Computed values

With AM05, we obtain for Au_Co (site 2 of 2) in Co₃NiSi₈ (space group Cmmm, No. 65) (1/6 substitution) (remark: doubtful: it includes the strain energy of another functional's geometry) an energy of substitution of 2.4 eV.
Calculations on Ge_P in Ga₄N₃P (space group P3m1, No. 156) (1/4 substitution) with PBE yield an energy of substitution of 1.1 eV.
With PBE+D3(BJ), we obtain for Se_I (next to 2 Cd) in ordered Cd₀.₅Mg₀.₅BrI (space group Pmm2, No. 25) (1/8 substitution) an energy of substitution of 1.8 eV.
Calculations on As substituting for S in HfZrS2Se2 (space group P-3m1) (1 in 8) with PET-OMAD-S+D3(BJ) (machine-learned potential) yield an energy of substitution of 2.6 eV.
Calculations on S_Sb (next to 4 Al) in GaAl₅P₄Sb₂ (space group P1, No. 1) (1/4 substitution) with PBEsol+D3 (remark: doubtful: it includes the strain energy of another functional's geometry) yield an energy of substitution of -1.3 eV.
With PBEsol, we obtain for Cl_Te in NiTeSe (space group P3m1, No. 156) (1/9 substitution) an energy of substitution of -0.1 eV.
With PBEsol, we obtain for F_O (site 3 of 3) in ordered Sn₀.₇₅Ge₀.₂₅O₂ (space group Immm, No. 71) (1/16 substitution) an energy of substitution of 0.2 eV.
Calculations on Sn_In in MgIn₂S₄ (magnesium indium sulfide) (space group I4₁/amd, No. 141) (1/8 substitution) with PET-OMat-S+D3(BJ) (machine-learned potential) yield an energy of substitution of 0.8 eV.
Calculations on Si_Ga in GaP (gallium phosphide) (1/16 substitution) with PBEsol (remark: doubtful: it includes the strain energy of another functional's geometry) yield an energy of substitution of 1.3 eV.
With PBEsol, we obtain for P_Ge (site 1 of 4) in GeSi₂ (space group P3m1, No. 156) (1/12 substitution) (remark: doubtful: it includes the strain energy of another functional's geometry) an energy of substitution of 0.2 eV.
Calculations on Sb_Se (next to 3 Mo) in WMo₂S₃Se₃ (space group Cm, No. 8) (1/9 substitution) with WC (remark: doubtful: it includes the strain energy of another functional's geometry) yield an energy of substitution of 1.9 eV.
Calculations on Ti_W (site 2 of 2) in NbW₂Mo₂C₅ (space group P3m1, No. 156) (1/8 substitution) with PBEsol yield an energy of substitution of 0.4 eV.
With SevenNet-0 (machine-learned potential), we obtain for Se substituting for O in Hf3O (space group R-3c) (1 in 8) an energy of substitution of 4.1 eV.
Calculations on Si_Al (10-fold site) in CaCoAuAl₉ (space group P-6m2, No. 187) (1/18 substitution) with PBEsol yield an energy of substitution of 0.5 eV.
Calculations on Sb substituting for Ge in GeSiO4 (space group Cmmm) (1 in 4) with SCAN (remark: doubtful: it includes the strain energy of another functional's geometry) yield an energy of substitution of 4.0 eV.
Calculations on N_C in ordered Ti₂In₀.₅Al₀.₅C (space group P-6m2, No. 187) (1/8 substitution) with PBEsol yield an energy of substitution of -2.2 eV.
With PBEsol, we obtain for Pb substituting for Ga (site 5 of 5) in Ga5AlN6 (space group P3m1) (1 in 20) (remark: doubtful: it includes the strain energy of another functional's geometry) an energy of substitution of 4.1 eV.
Calculations on Sr_La in CeLaFe₂Si₂ (space group P4mm, No. 99) (1/4 substitution) with MACE-MPA-0 (machine-learned potential) yield an energy of substitution of 0.9 eV.
With r2SCAN, we obtain for Sn substituting for Ti in HfTiN2 (space group P-6m2) (1 in 9) an energy of substitution of 7.1 eV.
With PBEsol, we obtain for S_N in cubic scandium nitride (1/16 substitution) an energy of substitution of 1.1 eV.
Calculations on Sb_Ge (site 2 of 3) in ordered Ge₁.₅Si₁.₅N₄ (space group Cc, No. 9) (1/6 substitution) with BLYP (remark: doubtful: it includes the strain energy of another functional's geometry) yield an energy of substitution of 3.8 eV.
Calculations on Nb_Ta in TaRu₂Al (space group P4/mmm, No. 123) (1/8 substitution) with MACE-MPA-0 (machine-learned potential) yield an energy of substitution of 0.4 eV.
Calculations on Ru_Al in A15 Mo₃Al (1/8 substitution) with MACE-MPA-0 (machine-learned potential) yield an energy of substitution of 1.3 eV.
With PET-MAD-S 1.6 (machine-learned potential), we obtain for Nb_W in WReO₆ (space group P4/mmm, No. 123) (1/4 substitution) an energy of substitution of -0.9 eV.